Calculated properties

When substitutional Co in diamond cubic elemental silicon (charge 0, spin 1/2, about C3v symmetry, nucleus: Si with 4 Si at 2.35 to 2.38 Å, 3.81 Å from the atom with the most spin, mean of 6 alike) is calculated with r2SCAN on HSE06 geometries (remark: not fully relaxed; may be spin-contaminated; the isotropic part lacks core polarization), the Si-29 contact hyperfine constant is 3.31 MHz and the anisotropic ²⁹Si hyperfine constant b (A∥ = a + 2b) is 1.10 MHz.